r2SCAN meta-GGA predicts that V_O in cubic yttrium(III) oxide (#206) (q = +2) has an Y Bader charge averaged over 3 atoms located 2.5 Å from the center of the defect of 2.14 e, a net atomic charge from Bader analysis for one Y atom 2.6 Å from the center of the defect of 2.16 e, an O Bader charge averaged over 2 atoms located 2.7 Å from the center of the defect of -1.48 e, an O Bader charge averaged over 2 atoms located 2.8 Å from the center of the defect of -1.48 e, a net atomic charge from Bader analysis for one O atom 2.9 Å from the center of the defect of -1.47 e and an O Bader charge averaged over 4 atoms located 3.5 Å from the center of the defect of -1.46 e. CCSD(T)//ωB97X-D3(BJ) predicts that gaseous AlCl3(OH2) (name: aquatrichloroaluminium) (remark: not checked against measurements) has a VIE of 11.38 eV, an adiabatic ionisation energy of 10.53 eV, a vertical electron affinity of 0.33 eV, an AEA to a weakly bound anionic complex of fragments of 0.88 eV and a vertical electron detachment energy of the weakly bound anionic fragment complex of 6.73 eV. HSE06 on r2SCAN geometries gives an O atom (bonded to 3 Ga; 3.02 Å from the defect) at interstitial H (charge -1; as H on metal; nearest metals Ga at 1.6 Å, Ga at 2.0 Å, Ga at 2.7 Å, Ga at 2.8 Å and Ga at 3.2 Å) in a-Ga2O3 (remark: such values missed their lab check; a learned potential made the glass; usually not the lowest form at this charge) a ¹⁷O quadrupole coupling constant (C_Q) of 4.47 MHz. HSE06//r2SCAN+rVV10 predicts that HF-covered Si(100), 6.8 molecules/nm² adsorbed on the clean p(2×2) buckled-dimer reconstruction (1.18 nm² surface cell) (remark: a rebuilt layer, which a real surface needn't reach; r2SCAN+rVV10 missed its lab check on level shifts) has a surface-modification-induced change in vacuum level relative to the electrostatic potential at the slab center of 0.65 eV. r2SCAN-D4//ωB97X-D3(BJ) gives the reactant complex of the gas-phase protolysis WH2Cp2 + HCOOH → WH2(HCOO)Cp + CpH (spin singlet) (remark: not checked against measurements) a ΔH(298 K) relative to separated reactants of -40.5 kJ/mol. r2SCAN meta-GGA gives an O atom (bonded to 4 In; to 3 In without the defect; 3.32 Å from the defect) at interstitial H (charge +1; as a hydroxyl; nearest metals In at 2.5 Å, In at 2.6 Å, In at 2.7 Å, In at 2.7 Å and In at 2.7 Å) in a-In2O3 (remark: such values missed their lab check; a learned potential made the glass; the sign means little, as η is near 1) a ¹⁷O quadrupole coupling constant (C_Q) of 3.27 MHz and an electric-field-gradient (EFG) asymmetry η of 0.94. r2SCAN meta-GGA predicts that ZrO2:Y (6.25 cat%) in the monoclinic P21/c phase with compensating V_O on 1.56% of sites (epitaxial constraint: polar phase (001), biaxial strain -3%, orientation of lowest energy for this phase, 1 SQS, Zr30Y2O63) (remark: not checked against measurements) has a smallest pseudocubic lattice constant of 4.935 Å, a pseudocubic lattice parameter b_pc, with a_pc ≤ b_pc ≤ c_pc of 5.137 Å and a maximum pseudocubic lattice parameter of 5.492 Å. HSE06 on r2SCAN geometries predicts that an O atom (bonded to 1 Ga and 3 Zn; 2.95 Å from the defect) at interstitial H (charge -1; as H on metal; nearest metals Zn at 1.6 Å, Zn at 1.7 Å, Zn at 2.9 Å, Ga at 3.0 Å and Zn at 3.2 Å) in gallium zinc oxide (amorphous, 1 Ga per 2 Zn) (remark: such values missed their lab check; a learned potential made the glass; usually not the lowest form at this charge) has a ¹⁷O quadrupole coupling constant (C_Q) of -1.89 MHz.